First-principles data

## Au1 In1 Mg2 (space group Cmmm, No. 65)
PET-OMat-S (machine-learned potential) results
K0: 61 GPa

## Ga3 S4 Te4 Tl1 (space group P1, No. 1)
PET-OMat-S (machine-learned potential) results
K0: 15 GPa

## Al2 As1 In2 N1 P2 (space group Pm, No. 6)
MACE-MPA-0 (machine-learned potential) results
K0: 79 GPa

## As1 Bi2 Sc4 Te1 (space group Cmmm, No. 65)
PET-MAD-S 1.6 (machine-learned potential) results
K0: 64 GPa

## Ba2 Bi2 O2 Te3 (space group C2/m, No. 12)
GGA-PBEsol results
K0: 36 GPa

## In4NP2Bi (space group Pmm2)
N12 results
K0: 62 GPa

## O2 Se1 Sn1 V4 (space group P-6m2, No. 187)
GGA-PBEsol results
K0: 164 GPa

## Bi1 Cu1 Li2 (space group Cmcm, No. 63)
HSE06 hybrid DFT results
K0: 31 GPa

## Bi3 Sc4 Te1 (space group Cmmm, No. 65)
HSE06 hybrid DFT results
K0: 66 GPa

## Cs3 La1 S6 Sc2 (space group Cm, No. 8)
HISS results
K0: 47 GPa

## Au1 Ba1 Cd2 Zn1 (space group I4mm, No. 107)
PET-MAD-S 1.6 (machine-learned potential) results
K0: 49 GPa

## InB4N5 (space group Imm2)
SevenNet-0 (machine-learned potential) results
K0: 307 GPa

## Au1 Hf2 Mn1 (space group P4/mmm, No. 123)
GGA-PBEsol results
K0: 166 GPa

## Na2 O4 Sb1 Y1 (space group P2/m, No. 10)
GGA-PBEsol results
K0: 84 GPa

## Al2 O6 Sn1 Sr1 (space group R3, No. 146)
SevenNet-l3i5 (machine-learned potential) results
K0: 141 GPa

## Ba4O3F (space group Pm-3m)
DFT-LDA results
K0: 89 GPa

## MoSi2C3 (space group Imm2)
SevenNet-0 (machine-learned potential) results
K0: 196 GPa

## Co1 In1 Pd1 Sc1 (space group F-43m, No. 216)
HSE06 hybrid DFT results
K0: 112 GPa

## Ag1 Sn1 Sr1 (space group P63/mmc, No. 194)
MACE-MPA-0 (machine-learned potential) results
K0: 32 GPa

## Hf2ZrRu3Fe3Si3 (space group Imm2)
GGA-PBEsol results
K0: 234 GPa

## Cs1 F6 Sn1 Tl1 (space group P312, No. 149)
GGA-PBEsol results
K0: 16 GPa

## Co1 La1 Sn5 (space group P4/mmm, No. 123)
HSE06 hybrid DFT results
K0: 73 GPa

## Mg1 P2 Sr2 (space group Cmc21, No. 36)
PET-MAD-S 1.6+D3(BJ) (machine-learned potential) results
K0: 47 GPa

## chalcopyrite AgAlS2 (space group I-42d)
GGA-PBEsol results
K0: 75 GPa